At the PBE+D3(BJ) level, Sn3Si (space group P3m1) (-1% biaxial strain in the (0001) plane) shows an energy difference ΔE with respect to the unstrained lattice of 2.073 meV per atom and an average in-plane stress (σ$_{xx}$ + σ$_{yy}$)/2 (tensile > 0) of -1.090 GPa.
At the DFT-PBE level, LiMg$_{6}$InO$_{8}$ (space group P4/mmm) (+0.75% biaxial strain in the (110) plane) shows an energy difference ΔE with respect to the unstrained lattice of 0.983 meV per atom and an average in-plane stress (σ$_{xx}$ + σ$_{yy}$)/2 (tensile > 0) of 2.352 GPa.
At the MACE-MPA-0 (machine-learned potential) level, cubic BaTiO$_{3}$ (space group Pm-3m) (+3% biaxial strain in the (001) plane, other dimensions held) shows an energy difference ΔE with respect to the unstrained lattice of 26.41 meV per atom and an average in-plane stress (σ$_{xx}$ + σ$_{yy}$)/2 (tensile > 0) of 9.874 GPa.
According to GFN1-xTB (tight binding), ordered Sn$_{0.125}$Si$_{0.875}$ (space group P3m1) (+1% biaxial strain in the (0001) plane) has an energy difference ΔE with respect to the unstrained lattice of 2.019 meV per atom and an average in-plane stress (σ$_{xx}$ + σ$_{yy}$)/2 (tensile > 0) of 1.525 GPa.
According to DFT-PBE, ordered In$_{0.5}$Al$_{0.5}$N (space group P3m1) (+1% uniaxial strain along [0001]) has an energy difference ΔE with respect to the unstrained lattice of 1.085 meV per atom and a tension-positive uniaxial stress of 2.766 GPa.
At the PET-MAD-S 1.6 (machine-learned potential) level, zinc-blende GaBi (space group F-43m) (-1% biaxial strain in the (110) plane) shows an energy difference ΔE with respect to the unstrained lattice of 1.730 meV per atom and an average in-plane stress (σ$_{xx}$ + σ$_{yy}$)/2 (tensile > 0) of -0.900 GPa.
According to PET-MAD-S 1.6 (machine-learned potential), TaWMoN$_{3}$ (space group R3) (+0.75% biaxial strain in the (0001) plane) has an energy difference ΔE with respect to the unstrained lattice of 1.952 meV per atom and an average in-plane stress (σ$_{xx}$ + σ$_{yy}$)/2 (tensile > 0) of 4.042 GPa.
At the DFT-PBE level, Li$_{6}$SiMoO$_{8}$ (space group Pm) (+3% biaxial strain in the (001) plane) shows an energy difference ΔE with respect to the unstrained lattice of 6.417 meV per atom and an average in-plane stress (σ$_{xx}$ + σ$_{yy}$)/2 (tensile > 0) of 3.357 GPa.
At the WC level, Sc2BiAlO6 (space group R3) (-2% uniaxial strain along [0001]) shows an energy difference ΔE with respect to the unstrained lattice of 2.424 meV per atom and a tension-positive uniaxial stress of -3.274 GPa.
At the PET-OMat-S (machine-learned potential) level, ordered Sn$_{0.75}$Ge$_{0.25}$O$_{2}$ (space group C2/m) (+3% biaxial strain in the (001) plane) shows an energy difference ΔE with respect to the unstrained lattice of 16.56 meV per atom and an average in-plane stress (σ$_{xx}$ + σ$_{yy}$)/2 (tensile > 0) of 7.351 GPa.
According to Stillinger-Weber (force field), wurtzite ZnS (space group P63mc) (-1.2% biaxial strain in the (11-20) plane) has an energy difference ΔE with respect to the unstrained lattice of 1.815 meV per atom and an average in-plane stress (σ$_{xx}$ + σ$_{yy}$)/2 (tensile > 0) of -1.303 GPa.
According to CHGNet 0.3.0 (machine-learned potential), ordered In$_{0.75}$Ga$_{0.25}$N (space group Cm) (-1.2% biaxial strain in the (001) plane) has an energy difference ΔE with respect to the unstrained lattice of 1.595 meV per atom and an average in-plane stress (σ$_{xx}$ + σ$_{yy}$)/2 (tensile > 0) of -1.432 GPa.
At the PET-MAD-S 1.6 (machine-learned potential) level, Nb$_{5}$C$_{2}$N$_{3}$ (space group R-3m) (+1% biaxial strain in the (10-10) plane) shows an energy difference ΔE with respect to the unstrained lattice of 2.552 meV per atom and an average in-plane stress (σ$_{xx}$ + σ$_{yy}$)/2 (tensile > 0) of 3.570 GPa.
According to DFT-PBEsol, Ag$_{3}$Cu$_{3}$Sn$_{2}$ (space group Pmm2) (+1.5% biaxial strain in the (100) plane, other dimensions held) (remark: doubtful) has an energy difference ΔE with respect to the unstrained lattice of 5.570 meV per atom.
At the PET-OMat-S (machine-learned potential) level, TaGe$_{2}$ (space group I4/mmm) (+1% uniaxial strain along [100]) shows an energy difference ΔE with respect to the unstrained lattice of 0.611 meV per atom and a tension-positive uniaxial stress of 1.134 GPa.
According to PET-OMat-S (machine-learned potential), ZrTa3C4 (space group C2/m) (+0.5% biaxial strain in the (001) plane) has an energy difference ΔE with respect to the unstrained lattice of 1.117 meV per atom and an average in-plane stress (σ$_{xx}$ + σ$_{yy}$)/2 (tensile > 0) of 3.027 GPa.
According to PET-OMAD-S (machine-learned potential), SnSi$_{3}$CGe$_{3}$ (space group Pmm2) (-2.4% biaxial strain in the (001) plane) has an energy difference ΔE with respect to the unstrained lattice of 9.910 meV per atom and an average in-plane stress (σ$_{xx}$ + σ$_{yy}$)/2 (tensile > 0) of -3.499 GPa.
According to PBE+D3(BJ), WMoS3Te (space group P3m1) (-4.5% biaxial strain in the (0001) plane, other dimensions held) has an energy difference ΔE with respect to the unstrained lattice of 70.50 meV per atom and an average in-plane stress (σ$_{xx}$ + σ$_{yy}$)/2 (tensile > 0) of -14.54 GPa.
According to PET-OMAD-S (machine-learned potential), Ta$_{5}$TiC$_{3}$Si$_{3}$ (space group Cm) (-2.25% biaxial strain in the (001) plane) has an energy difference ΔE with respect to the unstrained lattice of 14.48 meV per atom and an average in-plane stress (σ$_{xx}$ + σ$_{yy}$)/2 (tensile > 0) of -7.088 GPa.
At the PET-OMat-S+D3(BJ) (machine-learned potential) level, SiO$_{2}$ (space group P2$_{1}$3) (+1.2% uniaxial strain along [110]) shows an energy difference ΔE with respect to the unstrained lattice of -5.776 meV per atom and a tension-positive uniaxial stress of 1.030 GPa.
According to SevenNet-0 (machine-learned potential), wurtzite GaSb (space group P6$_{3}$mc) (-1.5% uniaxial strain along [11-20]) has an energy difference ΔE with respect to the unstrained lattice of 0.960 meV per atom and a tension-positive uniaxial stress of -0.678 GPa.
According to GFN1-xTB (tight binding), CoNi$_{2}$Si$_{6}$ (space group P-3m1) (+2.4% uniaxial strain along [0001]) has an energy difference ΔE with respect to the unstrained lattice of 3.099 meV per atom and a tension-positive uniaxial stress of 2.266 GPa.
At the PET-OMAD-S+D3(BJ) (machine-learned potential) level, Sc2GaAlN4 (space group P3m1) (-3% biaxial strain in the (0001) plane, other dimensions held) shows an energy difference ΔE with respect to the unstrained lattice of 28.44 meV per atom and an average in-plane stress (σ$_{xx}$ + σ$_{yy}$)/2 (tensile > 0) of -13.20 GPa.
According to r2SCAN+D3(BJ), AgAlSSe (space group R3m) (+1.5% biaxial strain in the (0001) plane) has an energy difference ΔE with respect to the unstrained lattice of 2.472 meV per atom and an average in-plane stress (σ$_{xx}$ + σ$_{yy}$)/2 (tensile > 0) of 1.137 GPa.